First-principles data

## Ga3AlSeTe5 (space group Cm, #8), Sb substituting for Se, 1 out of 5
DFT-r2SCAN results
lattice constant a: 13.90 Å
lattice constant b: 4.159 Å
lattice constant c: 12.15 Å
mean distance from the doped site to its 2 nearest neighbours: 2.606 Å
change in volume per atom: 0.578 %

## Ni3Ag7Cu2Sn4 (space group Pm, #6), Co substituting for Cu (next to 4 Ag, 4 Ni and 4 Sn), 1 out of 4
DFT-PBEsol results
lattice constant a: 5.589 Å
lattice constant b: 4.442 Å
lattice constant c: 10.36 Å
mean distance from the doped site to its 12 nearest neighbours: 2.776 Å
change in volume per atom: -0.080 %

## GdSn3 (space group P4/mmm, #123), Y substituting for Gd, 1 out of 8
DFT-PBEsol results
lattice constant a: 4.645 Å
lattice constant c: 4.651 Å
mean distance from the doped site to its 12 nearest neighbours: 3.282 Å
change in volume per atom: 0.014 %

## HfPd2Te6 (space group P-3m1), Br substituting for Te (site 2 of 3), 1 in 24
r²SCAN+D3(BJ) results
lattice constant a: 4.008 Å
lattice constant c: 17.44 Å
mean distance from the doped site to its 3 nearest neighbours: 2.782 Å
change in volume per atom: -0.058 %

## Tl5F3Br2 (space group C2/m, #12), Cl substituting for F (4-fold site), 1 out of 9
DFT-PBEsol results
remark: doubtful
lattice constant a: 14.77 Å

## Zr3InN2 (space group P6_3/mmc, #194), S substituting for N, 1 out of 12
DFT-r2SCAN results
lattice constant a: 3.285 Å
lattice constant c: 20.48 Å
mean distance from the doped site to its 6 nearest neighbours: 2.484 Å
change in volume per atom: 2.178 %

## PtPd6Au2 (space group C2/m)
DFT-r2SCAN results
lattice constant a: 8.853 Å
lattice constant b: 3.954 Å
lattice constant c: 8.395 Å

## Hf7C2N5 (space group I4/mmm)
DFT-r2SCAN results
lattice constant a: 3.223 Å
lattice constant c: 31.95 Å

## cubic zinc peroxide, Ga substituting for Zn, 1 out of 16
DFT-r2SCAN results
lattice constant a: 4.873 Å
mean distance from the doped site to its 6 nearest neighbours: 2.002 Å
change in volume per atom: 0.021 %

## Pd9Ni2Te (space group P4/mmm, #123)
DFT-PBEsol results
lattice constant a: 3.894 Å
lattice constant c: 11.47 Å

## ScHfSb (space group P4/nmm, #129)
DFT-r2SCAN results
lattice constant a: 4.195 Å
lattice constant c: 7.779 Å

## YNi3Si3 (space group I4/mmm)
DFT-r2SCAN results
lattice constant a: 3.944 Å
lattice constant c: 24.42 Å